{"formula": "copper magnesium indium telluride (CuMgInTe₃)", "sg": "Cm", "xc": "r2SCAN+rVV10", "CBM effective mass [m₀]": 0.14}
{"formula": "defect chalcopyrite MgGa₂Se₄", "xc": "r2SCAN+rVV10", "CBM effective mass [m₀]": 0.22}
{"formula": "Ag₂Si₂O₅", "sg": "Pbcn", "xc": "DFT-r2SCAN", "CBM effective mass [m₀]": 0.64}
{"formula": "C6H6CdN10O2S", "sg": "P-1", "xc": "r2SCAN+rVV10", "CBM effective mass [m₀]": 7.20}
{"formula": "Cs₂PbTeSe", "sg": "P2₁/m", "xc": "r2SCAN+rVV10", "CBM effective mass [m₀]": 0.46}
{"formula": "Ag₂In₂GeO₆", "sg": "C2/m", "xc": "DFT-r2SCAN", "CBM effective mass [m₀]": 0.40}
{"formula": "silver zinc fluoride (Ag₃ZnF₈)", "sg": "Cm", "xc": "DFT-r2SCAN", "CBM effective mass [m₀]": 11.00}
{"formula": "Ag2ZrF7", "sg": "C2/c", "xc": "DFT-r2SCAN", "CBM effective mass [m₀]": 4.40}
{"formula": "ZnInVCl6", "sg": "C2", "xc": "r2SCAN+U+rVV10", "CBM effective mass [m₀]": 2.10}
{"formula": "Bi₂Se₂IBr", "sg": "P3m1", "xc": "r2SCAN+rVV10", "CBM effective mass [m₀]": 0.46}
{"formula": "cesium cadmium plutonium selenide (CsCdPuSe₃)", "sg": "Cmcm", "xc": "r2SCAN+rVV10", "CBM effective mass [m₀]": 4.30}
{"formula": "Cs₂Pt(IO₃)₆", "sg": "R3̄", "xc": "DFT-r2SCAN", "CBM effective mass [m₀]": 14.00}
{"formula": "actinium magnesium vanadium oxide (Ac₂MgVO₆)", "sg": "R3̄", "xc": "r2SCAN+U", "CBM effective mass [m₀]": 8.10}
{"formula": "MgSc2S4", "sg": "Fd-3m", "xc": "DFT-r2SCAN", "CBM effective mass [m₀]": 0.69}
{"formula": "AgNiIrF6", "sg": "P-31c", "xc": "r2SCAN+U", "CBM effective mass [m₀]": 0.58}
{"formula": "β-RbMnCl₃·2H₂O", "xc": "r2SCAN+U", "CBM effective mass [m₀]": 0.49}
{"formula": "strontium silver selenide (SrAg₂Se₂)", "sg": "P3̄m1", "xc": "r2SCAN+rVV10", "CBM effective mass [m₀]": 0.15}
{"formula": "K₅I₄Cl", "sg": "Immm", "xc": "r2SCAN+rVV10", "CBM effective mass [m₀]": 0.37}
{"formula": "Ba₃Ge₂As₄", "sg": "C2/c", "xc": "r2SCAN+rVV10", "CBM effective mass [m₀]": 0.47}
{"formula": "C₁₈H₁₅ClN₄O₂", "sg": "P1̄", "xc": "r2SCAN+rVV10", "CBM effective mass [m₀]": 3.20}
{"formula": "Th(CO₃)₂", "sg": "C2/c", "xc": "DFT-r2SCAN", "CBM effective mass [m₀]": 7.80}
{"formula": "Na₂[B(OH)₄]Cl", "sg": "P4/nmm", "xc": "DFT-r2SCAN", "CBM effective mass [m₀]": 0.50}
{"formula": "calcium actinium aluminum oxide (CaAcAl₃O₇)", "sg": "P2₁", "xc": "DFT-r2SCAN", "CBM effective mass [m₀]": 0.45}
{"formula": "rubidium lanthanum yttrium selenide (Rb₃La₂YSe₆)", "sg": "C2/m", "xc": "r2SCAN+rVV10", "CBM effective mass [m₀]": 0.62}